DFT results

crystal & symmetry & case & method & result \\
\hline
TaMo & Cmmm & (111) surface & r2SCAN+rVV10 & WF 4.78 eV \\
ordered Mg0.6Zn0.4Te & I-4m2 & - & HSE06 & calculated bandgap 2.73 eV \\